Crystal	Symmetry	Functional	Result
Al₂PdRu	P4/mmm	HSE06	calculated Eg 0.0 eV
PbZr₃O₈	I4̄2m	SevenNet-l3i5 (machine-learned potential)	cell volume per atom 12 Å^3/atom